| Compound | Space group | Theory | Work function [eV] |
|---|---|---|---|
| Fe7Al12 (1-10) | P-1 | DFT (PBEsol) | 4.38 |